Simulation summary

formula; space group; system; functional; remark; result
wurtzite AlN with Mg on 25% of the cation sites and Ta on 12.5% of the cation sites; -; (0001) film at +3% biaxial strain, one quasi-random Al30Mg12Ta6N48 cell; r2SCAN+rVV10; -; "density 4.272 g/cm³; effective polar phonon frequency (perpendicular to c) 577 cm-1; effective polar phonon frequency (along c) 477 cm-1"
cubic NiAl; Pm-3m, no. 221; C atoms randomly occupying interstitial sites, 11.8 per 100 lattice sites, begun on the site that a learned potential chose; GGA-PBEsol; "the interstitials may not be on their most stable site; many interstitials left their starting site; many defects may have changed form on relaxing; a cell changed shape, which a film might not allow"; "density 5.72 g/cm³; volume change from the perfect crystal with as many sites (uncertain by 0.5 points or more) 9.8 %"
Y-doped wurtzite GaN with Y on 16.7% of cation sites; -; stress-free, one quasi-random Ga40Y8N48 cell; r2SCAN+rVV10; -; "density 5.890 g/cm³; effective polar phonon frequency (perpendicular to c) 517 cm-1; effective polar phonon frequency (along c) 462 cm-1"
La-doped wurtzite AlN with La on 33.3% of cation sites; -; (0001) film at 0% biaxial strain, one quasi-random Al32La16N48 cell; r2SCAN+rVV10; -; "density 4.874 g/cm³; effective polar phonon frequency (perpendicular to c) 404 cm-1; effective polar phonon frequency (along c) 383 cm-1"
wurtzite AlN co-doped with Mg (8.33% of cation sites) and Si (8.33% of cation sites); -; stress-free, one quasi-random Al40Mg4Si4N48 cell; r2SCAN+rVV10; -; "density 3.253 g/cm³; effective polar phonon frequency (perpendicular to c) 664 cm-1; effective polar phonon frequency (along c) 613 cm-1"
wurtzite AlN with Mg on 8.33% of the cation sites and Si on 8.33% of the cation sites; -; (0001) film at -3% biaxial strain, one quasi-random Al40Mg4Si4N48 cell; r2SCAN+rVV10; -; "density 3.401 g/cm³; effective polar phonon frequency (perpendicular to c) 712 cm-1; effective polar phonon frequency (along c) 655 cm-1"
germanium-doped ZrO2, monoclinic P21/c polymorph, 18.8% cation-site doping; -; stress-free, one quasi-random Zr26Ge6O64 cell; r2SCAN+rVV10; the monoclinic phase is strongly distorted; "density 5.805 g/cm³; effective polar phonon frequency 335 cm-1"
non-crystalline W64B20N16; -; without spin; PBEsol on rescaled r2SCAN cells; "not checked against measurements; a learned potential made the glass"; density 16.25 g/cm³
Nd-doped, O-deficient tetragonal HfO2 (P42/nmc) with Nd on 6.25% of cation sites and compensating vacancies on 1.56% of O sites; -; clamped to the polar phase's (111) plane at 0% biaxial strain, in its own lowest orientation, one quasi-random Hf30Nd2O63 cell; r2SCAN+rVV10; the tetragonal cell is distorted, and is tetragonal only on average; "density 10.275 g/cm³; effective polar phonon frequency 231 cm-1"
tetragonal P42/nmc Hf0.5Zr0.5O2 with Ti substituting 6.25% of the cations; -; clamped to the polar phase's (001) plane at 0% biaxial strain, in its own lowest orientation, one quasi-random Hf15Zr15Ti2O64 cell; r2SCAN+rVV10; the tetragonal cell is distorted, and is tetragonal only on average; "density 8.049 g/cm³; effective polar phonon frequency 193 cm-1"
P21/c monoclinic phase of ZrO2 with Ga dopants on 3.12% of cation sites and Ta co-dopants on 3.12%; -; stress-free, one quasi-random Zr30GaTaO64 cell; r2SCAN+rVV10; -; "density 5.976 g/cm³; effective polar phonon frequency 346 cm-1"
P42/nmc-phase ZrO2 with 6.25% Ce on the cation sublattice, dopants filling neighbouring cation planes one by one, the planes normal to the b axis of the polar phase; -; stress-free, Zr30Ce2O64 cell; r2SCAN+rVV10; -; "density 6.171 g/cm³; effective polar phonon frequency 212 cm-1"
hexagonal TaN; P-6m2, no. 187; randomly distributed substitutional Cl on N sites, 2.9 per 100 lattice sites, or 6% of the N sites; GGA-PBEsol; -; "density 15.0 g/cm³; volume change from the perfect crystal with as many sites (uncertain by 0.5 points or more) 2.4 %"
Mg-doped polar orthorhombic HfO2 (Pca2₁) with Mg on 3.12% of cation sites and charge-compensating vacancies on 1.56% of O sites; -; (001) film at -2% biaxial strain, one quasi-random Hf31MgO63 cell; r2SCAN+rVV10; -; "density 10.578 g/cm³; effective polar phonon frequency 327 cm-1"
wurtzite GaN co-doped with Mg (8.33% of cation sites) and Hf (8.33% of cation sites); -; stress-free, one quasi-random Ga40Mg4Hf4N48 cell; r2SCAN+rVV10; -; "density 6.310 g/cm³; effective polar phonon frequency (perpendicular to c) 544 cm-1; effective polar phonon frequency (along c) 486 cm-1"
polar Pca2₁ phase of ZrO2 with 3.12 cat.% Y and F on 1.56% of anion sites; -; stress-free, one quasi-random Zr31YO63F cell; r2SCAN+rVV10; -; "density 6.004 g/cm³; effective polar phonon frequency 305 cm-1"